r2SCAN+rVV10 with HSE06 band edges predicts that 1L-GeS in contact with Ag(100) (remark: this method failed a lab check: a barrier's change between two contacts, against spectra) has a Schottky barrier height for electrons of 0.75 eV and a Schottky barrier height for holes of 1.649 eV.
hybrid DFT (HSE06) gives F interstitial at the NiSi2/Si interface with NiSi2(001) ∥ Si(001) (at a coverage of 1.69 × 10¹⁴ atoms cm⁻²) (remark: another sort of site lies lower; an idealized interface; the same calculation in r2SCAN failed its lab check) an E(impurity at interface) − E(impurity in bulk Si) of -1.12 eV, a segregation energy from bulk NiSi2 of -2.26 eV, a ΔE for impurity transfer (bulk Si → bulk NiSi2) of 1.14 eV and a dopant-induced shift of the electron Schottky barrier of 0.22 eV.